First-principles data

A (110)-oriented film of YZr₂Ga (thickness: approx. 8 Å, indexing: ordered cell) was studied in MS-PBEl, where its density of states within about 0.2 eV of the Fermi level equals 1.103 states/eV per atom.
Within DFT-r2SCAN, Hf₄CuZn (110) (#123) (d_slab = 6.7 Å) is found to have a density of states within about 0.2 eV of the Fermi level of 1.192 states/eV per atom.
Within DFT-PBEsol, a (110) film of TiRu2Ni3Al4 (about 8 Å thick) is found to have a density of states within about 0.2 eV of the Fermi level of 0.631 states/eV per atom.
Within DFT-PBEsol, CrMnRuSb (110) (#216) (d_slab = 8.6 Å) (remark: doubtful) is found to have a density of states within about 0.2 eV of the Fermi level of 0.795 states/eV per atom and a largest spin moment on one atom of 3.343 μB.
Within DFT-r2SCAN, Pd₆InBi₂ (101̄0) (#189) (d_slab = 6.5 Å) is found to have a density of states within about 0.2 eV of the Fermi level of 0.488 states/eV per atom.
Within LDA (VWN), a nanosheet of titanium diselenide (#166) (1L nanosheet) is found to have a density of states within about 0.2 eV of the Fermi level of 0.330 states/eV per atom.
The (100) surface of Ta3Mo5 (I4/mmm) (9.0 Å film) was studied in DFT-PBEsol, where its density of states within about 0.2 eV of the Fermi level equals 0.805 states/eV per atom.
The (11-20) surface of Nb2CuC (P63/mmc) (4.7 Å film) was studied in DFT-r2SCAN, where its density of states within about 0.2 eV of the Fermi level equals 0.750 states/eV per atom.
Within DFT-HSE06, Hf₃Zn₂ (101) (#123) (d_slab = 12.7 Å) is found to have a density of states within about 0.2 eV of the Fermi level of 0.583 states/eV per atom.
La₂NBi (#129) was studied in DFT-PBEsol, where its density of states within about 0.2 eV of the Fermi level equals 0.142 states/eV per atom.
Within HISS, Au₅Ag₂In₃ (001) (#15) (d_slab = 5.2 Å) (remark: doubtful) is found to have a density of states within about 0.2 eV of the Fermi level of 0.281 states/eV per atom.
Within DFT-PBEsol, Hf₃Ti₂In (010) (#65) (d_slab = 19.8 Å) is found to have a density of states within about 0.2 eV of the Fermi level of 1.487 states/eV per atom.
Within DFT-r2SCAN, WRu₂Zn (110) (#123) (d_slab = 8.6 Å) is found to have a density of states within about 0.2 eV of the Fermi level of 0.589 states/eV per atom.
SrPt₂GaGe (100) (#129) (d_slab = 8.6 Å) was studied in TM, where its density of states within about 0.2 eV of the Fermi level equals 0.572 states/eV per atom.
Ba₆IrPt (112̄0) (#148) (d_slab = 7.6 Å) was studied in r2SCAN+SOC, where its density of states within about 0.2 eV of the Fermi level equals 1.000 states/eV per atom.
Within DFT (LDA), the (100) surface of NpAs2 (P4/nmm) (5.9 Å film) is found to have a density of states within about 0.2 eV of the Fermi level of 3.172 states/eV per atom, a spin polarisation near the Fermi level of 65.74 % and a largest spin moment on one atom of 3.483 μB.
Ru₂Ni₃Al₅ (#65) was studied in GAM, where its density of states within about 0.2 eV of the Fermi level equals 0.494 states/eV per atom.
Within DFT (LDA), CaRuIrSi2 (I-4m2) is found to have a density of states within about 0.2 eV of the Fermi level of 0.489 states/eV per atom.
Sr₂Ca₂Mg (110) (#139) (d_slab = 14.7 Å) was studied in rMGGAC, where its density of states within about 0.2 eV of the Fermi level equals 0.745 states/eV per atom.
VAu₃ (100) (#129) (d_slab = 4.7 Å) was studied in DFT-r2SCAN, where its density of states within about 0.2 eV of the Fermi level equals 0.284 states/eV per atom.
Within DFT-PBEsol, iron (0001) (#166) (d_slab = 19.3 Å) is found to have a density of states within about 0.2 eV of the Fermi level of 1.319 states/eV per atom.
ScAu₅ (010) (#12) (d_slab = 6.1 Å) was studied in DFT-HSE06, where its density of states within about 0.2 eV of the Fermi level equals 0.367 states/eV per atom.
Sc₅PSe₄ (100) (#87) (d_slab = 8.5 Å) was studied in DFT-r2SCAN, where its density of states within about 0.2 eV of the Fermi level equals 0.518 states/eV per atom.
Within DFT-HSE06, the (110) surface of Pd8Cu (I4/mmm) (5.8 Å film) is found to have a density of states within about 0.2 eV of the Fermi level of 0.597 states/eV per atom.
A (001) film of NbIr (about 10 Å thick, with V for the outermost Nb) was studied in DFT-r2SCAN, where its density of states within about 0.2 eV of the Fermi level equals 0.931 states/eV per atom.
Within DFT-PBEsol, a (110) film of Zr3Fe2Cu (about 9 Å thick, with Au for the outermost Cu) is found to have a density of states within about 0.2 eV of the Fermi level of 0.832 states/eV per atom.
Within DFT-r2SCAN, CoNiAl₆ (#160) is found to have a density of states within about 0.2 eV of the Fermi level of 0.481 states/eV per atom, a spin polarisation near the Fermi level of -25.16 % and a largest spin moment on one atom of 1.777 μB.
A (100)-oriented film of Ba₂Ag (around 12 angstroms thick, outermost silver swapped out for copper) was studied in AM05, where its density of states within about 0.2 eV of the Fermi level equals 0.915 states/eV per atom.
Within DFT-r2SCAN, Hf₃AuCu₂Zn₃ (#189) is found to have a density of states within about 0.2 eV of the Fermi level of 0.532 states/eV per atom.
CrB-type yttrium monosilicide (001) (d_slab = 22.8 Å) was studied in r2SCAN+D3(BJ)-ATM, where its density of states within about 0.2 eV of the Fermi level equals 0.513 states/eV per atom.
Within DFT (LDA), AgSb₃ (112̄0) (#166) (d_slab = 12.6 Å) (remark: doubtful: the cell's symmetry or starting geometry may have kept it from a lower structure) is found to have a density of states within about 0.2 eV of the Fermi level of 0.589 states/eV per atom.
VMoC (112̄0) (#156) (d_slab = 5.9 Å) was studied in DFT-r2SCAN, where its density of states within about 0.2 eV of the Fermi level equals 0.846 states/eV per atom.